At the PBEsol level, D022 tantalum trialuminide (-1.2% isotropic strain within the (110) plane) shows a lowest zone-center optical phonon frequency (negative if imaginary) of 168.8 cm^-1. At the r²SCAN level, HfNbC2 (P4/mmm) shows a bulk elastic modulus of 278 GPa.